According to LAK on r²SCAN geometries, an H atom (of a hydroxyl; nearest O at 0.964 and 2.40 Å; its O has In at 2.11 Å (which has 4 O), In at 2.13 Å (5 O)) at an O vacancy holding two H (charge +2; as one H on metal and a hydroxyl; the missing O was bonded to 2 In and 2 Zn; nearest metals In at 2.0 Å, In at 2.2 Å, Zn at 2.2 Å, Zn at 2.3 Å and Ga at 3.4 Å) in low-density a-InGaZnO₄ model with ρ = 5.24 g·cm⁻³ (remark: such values missed their lab check, which had only other elements; a learned potential made the glass) has a C_Q (e²qQ/h) of ²H of 0.312 MHz and an asymmetry parameter of the nuclear quadrupole interaction of 0.02.